Calculated properties

ωB97M-V/C-PCM//B3LYP-D4 gives the aqueous oxidation of the Ge-Ge bond of Ge(SiH3)2(OH)-GeH3 (a cluster model of SiGe) by peracetic acid (3 further explicit waters, etchant at 1 mol/L, one-step oxidation) (remark: this method missed its lab check; ωB97M-V's barriers for Ge and SiGe are far above those from measured etch rates) a log10 of the Eyring rate per bond in s⁻¹ (25 °C, 1 mol/L of etchant) of -9.5.
DLPNO-CCSD(T)/CBS//B3LYP-D4 plus ωB97M-V/SMD solvation gives OH⁻-mediated Si–N bond breaking in the SiF3-N(SiH3)2 cluster model of silicon nitride in water (etchant 1 mol dm⁻³, 1 additional explicit solvent water, associative mechanism) (remark: this method missed its lab check; the change with temperature is unreliable; with so few waters the barrier may be far off; ωB97M-V's Si-N barriers are far below those from measured etch rates) a log10 of the Eyring rate per bond in s⁻¹ (80 °C, 1 mol/L of etchant) of -1.7.
LC-ωPBE-D3(BJ)/SMD//B3LYP-D4 predicts that the splitting of the silicon model compound Si(SiH3)(OH)2-SiH3 at the Si-Si bond by the HF2⁻ anion in water (microsolvated by 2 extra waters, 1 mol/L etchant, associative route) (remark: this method missed its lab check; the change with temperature is unreliable) has a log10 of the Eyring rate per bond in s⁻¹ (80 °C, 1 mol/L of etchant) of 0.5.
PBE0-D3(BJ)/SMD//B3LYP-D4 predicts that the Si-Si cleavage reaction between F⁻(aq) and the Si(SiH3)(OH)2-SiH3 cluster model of silicon (etchant 1 mol dm⁻³, 1 additional explicit solvent water, associative mechanism) (remark: this method missed its lab check; the change with temperature is unreliable; with so few waters the barrier may be far off) has a log10 of the Eyring rate per bond in s⁻¹ (80 °C, 1 mol/L of etchant) of 8.6.
r2SCAN-D4/SMD//B3LYP-D4 gives HF-induced splitting of AlCl2(H2O)-NHAl(OH)2(H2O) (AlN model cluster) at its Al–N bond with H3O⁺ as co-reactant under aqueous conditions (1 M pre-complexed etchant, +3 explicit H2O, new metal-ligand bond forms first) (remark: this method missed its lab check; the change with temperature is unreliable; the metal has fewer neighbors than in many solids, so may react far more easily than its film; the metal may hold too few waters; ωB97M-V's barriers on metals are below measured ones; forms with a further bridge, which can be much lower, were left out) a log10 of the Eyring rate per bond in s⁻¹ (80 °C, 1 mol/L of preassociated etchant) of 4.5.
r2SCAN-D4/SMD//B3LYP-D4 predicts that HCl-mediated Ge–O bond scission in the SiGe model cluster Ge(SiH3)3-OH in water (with 3 extra water molecules treated explicitly, 1 mol L⁻¹ preassembled etchant, via an associative pathway) (remark: this method missed its lab check; the change with temperature is unreliable) has a log10 of the Eyring rate per bond in s⁻¹ (80 °C, 1 mol/L of preassociated etchant) of 6.7.
ωB97M-V/C-PCM//B3LYP-D4 predicts that aqueous In-O scission with H2PO4⁻ as the etching species (In(OH)2(H2O)-OIn(OH)2(H2O) cluster for In2O3) (with 3 extra explicit water molecules and 1 M etchant, route where the new group first attaches to the metal) (remark: this method missed its lab check; the change with temperature is unreliable; the metal has fewer neighbors than in many solids, so may react far more easily than its film; the metal may hold too few waters; ωB97M-V's barriers on metals are below measured ones; forms with a further bridge, which can be much lower, were left out) has a log10 of the Eyring rate per bond in s⁻¹ (80 °C, 1 mol/L of etchant) of 6.4 and a log10 of the Eyring rate per bond in s⁻¹ (160 °C, 1 mol/L of etchant) of 7.4.
PBE0-D3(BJ)/SMD//B3LYP-D4 gives the splitting of GeH(SiH3)(OH)-SiH3 (model cluster for SiGe) at its Ge–Si bond by the OH⁻ anion together with the N(CH3)4⁺ cation in aqueous medium (3 more waters included explicitly, 1 mol dm⁻³ etchant with its components already associated, proceeds directly with no adduct) (remark: this method missed its lab check; the change with temperature is unreliable; ωB97M-V's barriers for Ge and SiGe are far above those from measured etch rates) a log10 of the Eyring rate per bond in s⁻¹ (80 °C, 1 mol/L of preassociated etchant) of -1.4.
r2SCAN-D4/SMD//B3LYP-D4 predicts that H3PO4 etching of the Sn-O bond of the Sn(OH)3-OZn(OH)(H2O)2 cluster (model of an In, Ga, Zn or Sn oxide, e.g. IGZO or ITO) in water (with 3 extra explicit water molecules and 1 M etchant, route where the new group first attaches to the metal) (remark: this method missed its lab check; the change with temperature is unreliable; the metal has fewer neighbors than in many solids, so may react far more easily than its film; the metal may hold too few waters; ωB97M-V's barriers on metals are below measured ones; forms with a further bridge, which can be much lower, were left out) has a log10 of the Eyring rate per bond in s⁻¹ (80 °C, 1 mol/L of etchant) of 6.0 and a log10 of the Eyring rate per bond in s⁻¹ (160 °C, 1 mol/L of etchant) of 7.4.
ωB97M-V/C-PCM//B3LYP-D4 predicts that the aqueous cleavage of the Ge-Si bond of Ge(OH)-Si at a corner of a ten-atom cage cut from silicon and capped with H, as on a (111) face, with Si elsewhere (a cluster model of SiGe) by F⁻ (3 further explicit waters, etchant at 1 mol/L, direct path with no adduct) (remark: this method missed its lab check; the change with temperature is unreliable; ωB97M-V's barriers for Ge and SiGe are far above those from measured etch rates) has a log10 of the Eyring rate per bond in s⁻¹ (80 °C, 1 mol/L of etchant) of -10.2.
PBE0-D3(BJ)/SMD//B3LYP-D4 predicts that the aqueous cleavage of the Si-N bond of SiCl(OH)2-NHSiH3 (a cluster model of nitride with leftover Cl) by HF2⁻ with NH4⁺ (with 3 extra water molecules treated explicitly, 1 mol L⁻¹ preassembled etchant, via an associative pathway) (remark: this method missed its lab check; the change with temperature is unreliable; ωB97M-V's Si-N barriers are far below those from measured etch rates) has a log10 of the Eyring rate per bond in s⁻¹ (80 °C, 1 mol/L of preassociated etchant) of 4.7.
r2SCAN-D4/SMD//B3LYP-D4 gives wet-chemical scission of the organosilicate low-k model compound Si(CH3)2(OH)–OSi(OH)3 at its Si–O bond by F⁻ plus NH4⁺ in aqueous medium (with 3 extra water molecules treated explicitly, 1 mol L⁻¹ preassembled etchant, via an associative pathway) (remark: this method missed its lab check; the change with temperature is unreliable) a log10 of the Eyring rate per bond in s⁻¹ (80 °C, 1 mol/L of preassociated etchant) of 1.4.
ωB97M-V/C-PCM//B3LYP-D4 gives F⁻ cleavage of Si-C in SiF3-C2H5(aq), a cluster model of a low-κ film as made or after plasma (microsolvated by 3 extra waters, 1 mol/L etchant, associative route) (remark: this method missed its lab check; the change with temperature is unreliable) a log10 of the Eyring rate per bond in s⁻¹ (80 °C, 1 mol/L of etchant) of -6.3.
LC-ωPBE-D3(BJ)/SMD//B3LYP-D4 gives HF-induced splitting of Ge(SiH3)3-OH (SiGe model cluster) at its Ge–O bond with H3O⁺ as co-reactant under aqueous conditions (with 3 extra water molecules treated explicitly, 1 mol L⁻¹ preassembled etchant, via an associative pathway) (remark: this method missed its lab check; the change with temperature is unreliable; rough, as its top isn't a saddle) a log10 of the Eyring rate per bond in s⁻¹ (80 °C, 1 mol/L of preassociated etchant) of 6.7.
LC-ωPBE-D3(BJ)/SMD//B3LYP-D4 gives the aqueous cleavage of the Si-O bond of Si(NH2)3-OSiH3 (a cluster model of silicon oxynitride) by HO2⁻ (keeping its O-O bond) (3 further explicit waters, etchant at 1 mol/L, associative path) (remark: this method missed its lab check; the change with temperature is unreliable; probably overstates the barrier, as another protonated group would leave first) a log10 of the Eyring rate per bond in s⁻¹ (80 °C, 1 mol/L of etchant) of 2.4.
PBE0-D3(BJ)/SMD//B3LYP-D4 predicts that the aqueous cleavage of the Si-C bond of SiH-CH2 at a corner of the cage Si4(CH2)6, whose other corners bear H (a cluster model of SiC) by HF (3 additional explicit water molecules, 1 M etchant, direct pathway without adduct formation) (remark: this method missed its lab check; the change with temperature is unreliable) has a log10 of the Eyring rate per bond in s⁻¹ (80 °C, 1 mol/L of etchant) of -16.9.
r2SCAN-D4/SMD//B3LYP-D4 predicts that the aqueous cleavage of the Ti-N bond of Ti(NH2)3-NHTi(NH2)3 (a cluster model of a nitrogen-rich nitride of Ti) by HO2⁻ (keeping its O-O bond) (with 3 extra explicit water molecules and 1 M etchant, route where the new group first attaches to the metal) (remark: this method missed its lab check; the change with temperature is unreliable; the metal has fewer neighbors than in many solids, so may react far more easily than its film; the metal may hold too few waters; ωB97M-V's barriers on metals are below measured ones; forms with a further bridge, which can be much lower, were left out) has a log10 of the Eyring rate per bond in s⁻¹ (80 °C, 1 mol/L of etchant) of 7.1.
ωB97M-V/C-PCM//B3LYP-D4 gives the aqueous reaction Al(OH)2(H2O)-OSi(OH)3 + H3PO4 (Al–O cleavage, Al silicate cluster model) (with 3 extra explicit water molecules and 1 M etchant, route where the new group first attaches to the metal) (remark: this method missed its lab check; the change with temperature is unreliable; the metal has fewer neighbors than in many solids, so may react far more easily than its film; the metal may hold too few waters; ωB97M-V's barriers on metals are below measured ones; forms with a further bridge, which can be much lower, were left out) a log10 of the Eyring rate per bond in s⁻¹ (80 °C, 1 mol/L of etchant) of 6.1 and a log10 of the Eyring rate per bond in s⁻¹ (160 °C, 1 mol/L of etchant) of 7.4.
PBE0-D3(BJ)/SMD//B3LYP-D4 gives the aqueous oxidation of the Si-H bond of Si(SiH3)2(OH)-H (a cluster model of silicon) by H2O2 with HF (3 further explicit waters, etchant at 1 mol/L, its parts already together, multistep oxidation) (remark: this method missed its lab check; the change with temperature is unreliable) a log10 of the Eyring rate per bond in s⁻¹ (80 °C, 1 mol/L of preassociated etchant) of -2.3.
ωB97M-V/C-PCM//B3LYP-D4 predicts that neutral aqueous hydrolysis of MoO2(OH)–OMoO2OH (a cluster mimicking MoO3) at the Mo–O bond (hydrolysis in pure H₂O, 2 explicit waters in addition to the reactants) (remark: this method missed its lab check; the change with temperature is unreliable; the metal has fewer neighbors than in many solids, so may react far more easily than its film; the metal may hold too few waters; ωB97M-V's barriers on metals are below measured ones; forms with a further bridge, which can be much lower, were left out) has a log10 of the Eyring rate per bond in s⁻¹ (80 °C, in pure water) of 7.0 and a log10 of the Eyring rate per bond in s⁻¹ (160 °C, in pure water) of 8.0.
r2SCAN-D4/SMD//B3LYP-D4 gives the aqueous oxidation of the Si-Sb bond of SiF3-SbH2 (a cluster model of antimony-doped silicon) by H2O2 (explicit solvation by 3 extra waters, 1 molar etchant, oxidation in more than one elementary step) (remark: this method missed its lab check; the change with temperature is unreliable) a log10 of the Eyring rate per bond in s⁻¹ (80 °C, 1 mol/L of etchant) of 7.2.
PBE0-D3(BJ)/SMD//B3LYP-D4 gives the aqueous cleavage of the Sn-O bond of Sn(OH)3-OZn(OH)(H2O)2 (a cluster model of an oxide of In, Ga, Zn or Sn, such as IGZO or ITO) by acid hydrolysis with H3O⁺ (3 further explicit waters, etchant at 1 mol/L, hydrolysis) (remark: this method missed its lab check; the change with temperature is unreliable; the metal has fewer neighbors than in many solids, so may react far more easily than its film; the metal may hold too few waters; ωB97M-V's barriers on metals are below measured ones; forms with a further bridge, which can be much lower, were left out) a log10 of the Eyring rate per bond in s⁻¹ (80 °C, 1 mol/L of etchant) of 6.1 and a log10 of the Eyring rate per bond in s⁻¹ (160 °C, 1 mol/L of etchant) of 7.2.
PBE0-D3(BJ)/SMD//B3LYP-D4 predicts that the aqueous cleavage of the In-P bond of In(OH)2(H2O)-PH2 (a cluster model of InP) by HF (1 further explicit water, etchant at 1 mol/L, a path on which the metal first binds the new group) (remark: this method missed its lab check; the change with temperature is unreliable; the metal has fewer neighbors than in many solids, so may react far more easily than its film; the metal may hold too few waters; ωB97M-V's barriers on metals are below measured ones) has a log10 of the Eyring rate per bond in s⁻¹ (80 °C, 1 mol/L of etchant) of -0.9.
LC-ωPBE-D3(BJ)/SMD//B3LYP-D4 gives the splitting of the silicon model compound Si(OH)3-Si(SiH3)3 at the Si-Si bond by the HF2⁻ anion in water (microsolvated by 3 extra waters, 1 mol/L etchant, associative route) (remark: this method missed its lab check; the change with temperature is unreliable) a log10 of the Eyring rate per bond in s⁻¹ (80 °C, 1 mol/L of etchant) of 2.5.
PBE0-D3(BJ)/SMD//B3LYP-D4 gives the aqueous cleavage of the Si-H bond of SiF3-H by water (helped by NH3) (3 further explicit waters, etchant at 1 mol/L, associative path) (remark: this method missed its lab check; the change with temperature is unreliable) a log10 of the Eyring rate per bond in s⁻¹ (80 °C, 1 mol/L of etchant) of -0.1.
ωB97M-V/C-PCM//B3LYP-D4 predicts that aqueous-phase Zn–O bond scission by HF in the Zn(OH)(H2O)2–OSn(OH)3 cluster model of In-, Ga-, Zn- or Sn-based oxides (IGZO, ITO, etc.) (with 3 extra explicit water molecules and 1 M etchant, route where the new group first attaches to the metal) (remark: this method missed its lab check; the change with temperature is unreliable; the metal has fewer neighbors than in many solids, so may react far more easily than its film; the metal may hold too few waters; ωB97M-V's barriers on metals are below measured ones; forms with a further bridge, which can be much lower, were left out) has a log10 of the Eyring rate per bond in s⁻¹ (80 °C, 1 mol/L of etchant) of 7.1.
r2SCAN-D4/SMD//B3LYP-D4 gives the aqueous oxidation of the Si-Si bond of SiH2(NH2)-SiH3 (a cluster model of silicon-rich nitride) by HO2⁻ (explicit solvation by 3 extra waters, 1 molar etchant, oxidation in more than one elementary step) (remark: this method missed its lab check; the change with temperature is unreliable; probably overstates the barrier, as another protonated group would leave first) a log10 of the Eyring rate per bond in s⁻¹ (80 °C, 1 mol/L of etchant) of 5.6.
ωB97M-V/C-PCM//B3LYP-D4 gives the aqueous cleavage of the Sn-N bond of Sn(OH)3-NHSn(OH)3 (a cluster model of the oxidised surface of a nitride of Sn) by water (3 further explicit waters, in pure water, hydrolysis) (remark: this method missed its lab check; the change with temperature is unreliable; the metal has fewer neighbors than in many solids, so may react far more easily than its film; the metal may hold too few waters; ωB97M-V's barriers on metals are below measured ones; forms with a further bridge, which can be much lower, were left out) a log10 of the Eyring rate per bond in s⁻¹ (80 °C, in pure water) of 2.1 and a log10 of the Eyring rate per bond in s⁻¹ (160 °C, in pure water) of 3.9.
ωB97M-V/C-PCM//B3LYP-D4 predicts that aqueous Si–N bond breaking in Si(NHSiH3)2(OH)–NHSiH3 (model cluster for silicon nitride) by HOAc (microsolvated by 3 extra waters, 1 mol/L etchant, associative route) (remark: this method missed its lab check; the change with temperature is unreliable; ωB97M-V's Si-N barriers are far below those from measured etch rates) has a log10 of the Eyring rate per bond in s⁻¹ (80 °C, 1 mol/L of etchant) of 1.5.
r2SCAN-D4/SMD//B3LYP-D4 gives Ge–Si bond oxidation by peracetic acid in water (Ge(OH)3–SiH3 cluster model of SiGe) (explicit solvation by 3 extra waters, 1 molar etchant, oxidation in more than one elementary step) (remark: this method missed its lab check; the change with temperature is unreliable; ωB97M-V's barriers for Ge and SiGe are far above those from measured etch rates) a log10 of the Eyring rate per bond in s⁻¹ (80 °C, 1 mol/L of etchant) of 3.9.
PBE0-D3(BJ)/SMD//B3LYP-D4 gives the Ge-O bond-breaking reaction in aqueous etching of Ge silicate by the F⁻ ion (cluster model GeF3-OSi(OH)3) (microsolvated by 3 extra waters, 1 mol/L etchant, associative route) (remark: this method missed its lab check; the change with temperature is unreliable) a log10 of the Eyring rate per bond in s⁻¹ (80 °C, 1 mol/L of etchant) of 7.7.
r2SCAN-D4/SMD//B3LYP-D4 gives the aqueous cleavage of the B-O bond of B(OH)F-OSi(OH)3 (a cluster model of borosilicate glass) by HO2⁻ (keeping its O-O bond) (microsolvated by 3 extra waters, 1 mol/L etchant, associative route) (remark: this method missed its lab check; the change with temperature is unreliable) a log10 of the Eyring rate per bond in s⁻¹ (80 °C, 1 mol/L of etchant) of 1.5.